Mg2TaN3 in Cmc21 was studied in DFT (PBEsol), where its net magnetic moment equals 0.00 μB/atom. Within DFT (PBEsol), Ni₃As in I4/mmm is found to have a net magnetic moment of 0.00 μB/atom. Within r2SCAN meta-GGA, Nb₂BaRa₂O₈ in C2/c is found to have a net magnetic moment of 0.00 μB/atom. Within r2SCAN meta-GGA, Ag₃Li in I4/mmm is found to have a net magnetic moment of 0.00 μB/atom.